Simulation summary

Nb2TiMo [Fm-3m] by rSCAN -> density of states within about 0.2 eV of the Fermi level 1.471 states/eV per atom, mean Fermi velocity 4.452 10⁵ m/s
KRbCsP [F-43m] by GGA-PBEsol -> elastic constant C44 9.40 GPa, Poisson's ratio (Hill average) 0.303, longitudinal speed of sound in a polycrystal 2.743 km/s, transverse speed of sound in a polycrystal 1.459 km/s, elastic Debye temperature 149.5 K
Cu<sub>5</sub>IrTi<sub>2</sub> [C222] by GGA-PBEsol (remark: without LO-TO splitting) -> highest zone-center phonon 278 cm⁻¹
In<sub>2</sub>Ni<sub>4</sub>Rh<sub>2</sub>BC [I4/mmm] by SevenNet-l3i5 (machine-learned potential) (remark: doubtful: the cell is unstable against strain in DFT) -> elastic constant C11 101.6 GPa, elastic constant C12 254.2 GPa, elastic constant C13 106.8 GPa, elastic constant C33 287.9 GPa, elastic constant C44 16.84 GPa
SnBe<sub>2</sub>GeAs<sub>4</sub> [I-4] by PET-OMat-S (machine-learned potential) -> elastic constant C44 51.82 GPa, Poisson's ratio (Hill average) 0.225, longitudinal speed of sound in a polycrystal 4.924 km/s, transverse speed of sound in a polycrystal 2.934 km/s, elastic Debye temperature 347.5 K
In<sub>4</sub>PAs<sub>2</sub>Sb [R3m] by r²SCAN -> lowest optical phonon at the zone centre (negative if imaginary) 31.79 cm⁻¹, mean lattice thermal conductivity at 300 K 12.87 W/(m K), lattice thermal conductivity across the c axis at 300 K 14.14 W/(m K), mean lattice thermal conductivity at 300 K with a single isotope of each element 12.91 W/(m K)
SnInZn<sub>2</sub>Pd<sub>4</sub> [P4/mmm] by GGA-PBEsol -> volume 15.6 Å³ per atom
Mo<sub>2</sub>HfCN<sub>2</sub> [I4mm] by GGA-PBEsol -> volume 10.8 Å³ per atom